Calculated properties

TaSi2 (space group P6222), free-standing 0.66 nm thick (0001) film, 3 atomic layers, 300 K, current along [11-20] by PBEsol on rescaled r²SCAN geometries (remark: not checked against measurements) → G<sub>ball</sub>/W 6.51 G₀/nm, ballistic conductance per unit cross-sectional area 0.772 ×10¹⁵ S/m², ballistic conductance per unit area relative to bulk 2.06, σ/σ<sub>bulk</sub> in the constant relaxation time approximation with τ = τ<sub>bulk</sub> 1.91
W2N (space group I41/amd), free-standing 0.39 nm thick (001) film, 6 atomic layers, both faces W-terminated and cut 0.14 Å above the next N layer, 300 K, current along the less conductive in-plane <100> axis by PBEsol on rescaled r²SCAN geometries (remark: not checked against measurements) → G<sub>ball</sub>/W 2.17 G₀/nm, ballistic conductance per unit cross-sectional area 0.430 ×10¹⁵ S/m², ballistic conductance per unit area relative to bulk 0.469, σ/σ<sub>bulk</sub> in the constant relaxation time approximation with τ = τ<sub>bulk</sub> 0.253
Pt (space group Fm-3m), free-standing 0.68 nm thick (111) film, 3 atomic layers, with 7.5 O atoms/nm² adsorbed in an ordered layer on the top face, 300 K, current along [10-1] by PBEsol + non-self-consistent spin-orbit coupling (remark: not checked against measurements) → ballistic conductance per width G/W at -0.2 eV relative to the Fermi level 8.57 G₀/nm, ballistic conductance per width G/W at -0.1 eV relative to the Fermi level 7.95 G₀/nm, ballistic conductance per width G/W at +0.1 eV relative to the Fermi level 8.88 G₀/nm, ballistic conductance per width G/W at +0.2 eV relative to the Fermi level 8.24 G₀/nm
Al<sub>3</sub>Ir (space group P6<sub>3</sub>/mmc), suspended (0001)-oriented film, 0.77 nm in thickness,, 6-atomic-layer slab, Al-terminated on both sides, unrelaxed spacing of 1.32 Å to the subsurface Al/Ir layer, T = 300 K, transport along [1-100] by PBEsol + non-self-consistent spin-orbit coupling on rescaled r²SCAN geometries (remark: not checked against measurements; run without spin, though it may be magnetic) → ballistic conductance per width G/W at -0.2 eV relative to the Fermi level 3.61 G₀/nm, ballistic conductance per width G/W at -0.1 eV relative to the Fermi level 4.50 G₀/nm, ballistic conductance per width G/W at +0.1 eV relative to the Fermi level 7.41 G₀/nm, ballistic conductance per width G/W at +0.2 eV relative to the Fermi level 6.81 G₀/nm
Pd<sub>2</sub>Si (space group P-62m), suspended (0001)-oriented film, 0.19 nm in thickness,, 1-atomic-layer film, top and bottom Pd/Si-terminated, cut placed 1.75 Å above the next Pd/Si plane, 300 K, transport direction [1-100] by PBEsol + non-self-consistent spin-orbit coupling on rescaled r²SCAN geometries (remark: not checked against measurements) → ballistic conductance per width G/W at +0.1 eV relative to the Fermi level 3.58 G₀/nm
OsSi (space group Pm-3m), suspended (111)-oriented film, 1.1 nm in thickness,, 13 atomic layers thick, Si-terminated top and bottom, current in the [1-21] direction at 300 K by PBEsol + non-self-consistent spin-orbit coupling on rescaled r²SCAN geometries (remark: not checked against measurements) → G<sub>ball</sub>/W 7.68 G₀/nm, ballistic conductance per unit cross-sectional area 0.540 ×10¹⁵ S/m², ballistic conductance per unit area relative to bulk 1.57, σ/σ<sub>bulk</sub> in the constant relaxation time approximation with τ = τ<sub>bulk</sub> 1.07
HfSi<sub>2</sub> (space group Cmcm), suspended (110)-oriented film, 1.18 nm in thickness,, [1-10] transport at 300 K, 20-atomic-layer slab with two Si-terminated surfaces, each cleaved 0.38 Å above the underlying Si layer by DFT-r2SCAN (remark: not checked against measurements) → G<sub>ball</sub>/W 3.17 G₀/nm, ballistic conductance per unit cross-sectional area 0.208 ×10¹⁵ S/m², ballistic conductance per unit area relative to bulk 0.855, σ/σ<sub>bulk</sub> in the constant relaxation time approximation with τ = τ<sub>bulk</sub> 0.552
Nb (space group Im-3m), suspended (110)-oriented film, 3.99 nm in thickness,, 17-atomic-layer film with current flowing along [1-1-1] at 300 K by RPBE on rescaled r²SCAN geometries (remark: not checked against measurements; a lower magnetic state may have been missed) → G<sub>ball</sub>/W 77.6 G₀/nm, ballistic conductance per unit cross-sectional area 1.50 ×10¹⁵ S/m², ballistic conductance per unit area relative to bulk 0.815, σ/σ<sub>bulk</sub> in the constant relaxation time approximation with τ = τ<sub>bulk</sub> 0.694
ZrSi<sub>2</sub> (space group Cmcm), suspended (010)-oriented film, 2.48 nm in thickness,, [100] transport at 300 K, 16 atomic layers, two Si-terminated surfaces with an as-cut outer Si–Zr interlayer distance of 2.14 Å by DFT-r2SCAN (remark: not checked against measurements) → G<sub>ball</sub>/W 12.5 G₀/nm, ballistic conductance per unit cross-sectional area 0.391 ×10¹⁵ S/m², ballistic conductance per unit area relative to bulk 1.18, σ/σ<sub>bulk</sub> in the constant relaxation time approximation with τ = τ<sub>bulk</sub> 0.970
Mo<sub>2</sub>N (space group I4<sub>1</sub>/amd), suspended (001)-oriented film, 0.4 nm in thickness,, 6 atomic layers, T = 300 K, current along the less conductive in-plane <100> axis by RPBE on rescaled r²SCAN geometries (remark: not checked against measurements) → ballistic conductance per width G/W at -0.1 eV relative to the Fermi level 1.19 G₀/nm
HfN (space group Fm-3m), suspended (100)-oriented film, 2.93 nm in thickness,, 13-atomic-layer film with current flowing along [001] at 300 K by PBEsol + non-self-consistent spin-orbit coupling on rescaled r²SCAN geometries (remark: not checked against measurements) → G<sub>ball</sub>/W 35.1 G₀/nm, ballistic conductance per unit cross-sectional area 0.932 ×10¹⁵ S/m², ballistic conductance per unit area relative to bulk 0.889, σ/σ<sub>bulk</sub> in the constant relaxation time approximation with τ = τ<sub>bulk</sub> 0.799
Mo (space group Im-3m), suspended (111)-oriented film, 0.91 nm in thickness,, 10-atomic-layer film with current flowing along [10-1] at 300 K by RPBE on rescaled r²SCAN geometries (remark: not checked against measurements) → ballistic conductance per width G/W at -0.2 eV relative to the Fermi level 8.67 G₀/nm
PtAl2 (space group Fm-3m), free-standing 0.79 nm thick (100) film, 5 atomic layers, both faces Al-terminated, 300 K, current along [011] by DFT-r2SCAN (remark: not checked against measurements) → ballistic conductance per width G/W at -0.2 eV relative to the Fermi level 6.81 G₀/nm, ballistic conductance per width G/W at -0.1 eV relative to the Fermi level 6.96 G₀/nm, ballistic conductance per width G/W at +0.1 eV relative to the Fermi level 7.53 G₀/nm, ballistic conductance per width G/W at +0.2 eV relative to the Fermi level 7.44 G₀/nm
Ni (space group Fm-3m), free-standing 0.73 nm thick (110) film, 6 atomic layers, 300 K, current along [1-10] by DFT-PBEsol (remark: not checked against measurements) → G<sub>ball</sub>/W 15.2 G₀/nm, ballistic conductance per unit cross-sectional area 1.61 ×10¹⁵ S/m², ballistic conductance per unit area relative to bulk 0.845, σ/σ<sub>bulk</sub> in the constant relaxation time approximation with τ = τ<sub>bulk</sub> 0.849, majority-spin fraction of the ballistic conductance 34 %
PdSi (space group Pnma), suspended (010)-oriented film, 0.17 nm in thickness,, 1 atom thick, at 300 K, current in the [001] direction by PBEsol on rescaled r²SCAN geometries (remark: not checked against measurements; as cut, the layer is separate chains rather than a bonded sheet; partly reconstructed from the ideal cut) → G<sub>ball</sub>/W 2.23 G₀/nm, ballistic conductance per unit cross-sectional area 1.01 ×10¹⁵ S/m², ballistic conductance per unit area relative to bulk 2.17, σ/σ<sub>bulk</sub> in the constant relaxation time approximation with τ = τ<sub>bulk</sub> 1.13
TaC (space group Fm-3m), suspended (100)-oriented film, 0.45 nm in thickness,, 2-atomic-layer film with current flowing along [001] at 300 K by RPBE on rescaled r²SCAN geometries (remark: not checked against measurements) → ballistic conductance per width G/W at -0.2 eV relative to the Fermi level 5.20 G₀/nm, ballistic conductance per width G/W at -0.1 eV relative to the Fermi level 5.27 G₀/nm, ballistic conductance per width G/W at +0.1 eV relative to the Fermi level 5.95 G₀/nm, ballistic conductance per width G/W at +0.2 eV relative to the Fermi level 5.98 G₀/nm